Calculated properties

With r2SCAN+rVV10 with HSE06 band edges, we obtain for Eu on Pt's site in 1T-PtS2 [P-3m1] a zero phonon line (electron capture at charge 0) of 0.68 eV, a relaxation energy (electron capture at charge 0) of 0.02 eV, an emission peak if radiative (electron capture at charge 0) of 0.66 eV and an emission width at 300 K (electron capture at charge 0) of 0.08 eV.

With r2SCAN with HSE06 band edges, we obtain for a Cr(i) center in zincblende CdS [F-43m] (remark: further charges may be stable) a zero phonon line (electron capture at charge +2) of 1.06 eV, a relaxation energy (electron capture at charge +2) of 0.44 eV, a mean phonon energy (electron capture at charge +2) of 27 meV, a lower bound on the Huang Rhys factor (electron capture at charge +2) of 16.1, a classical barrier to nonradiative capture (electron capture at charge +2) of 0.22 eV and an emission peak if radiative (electron capture at charge +2) of 0.62 eV.